First-principles data

When a carbon atom occupying an oxygen lattice site paired with a lanthanum atom occupying a hafnium lattice site in monoclinic hafnium(IV) oxide (defect charge 0, O site with CN = 4, C1 point symmetry) is calculated with RPBE at r²SCAN's lattice, the carbon–oxygen bond distance in the defect center is 1.419 Å.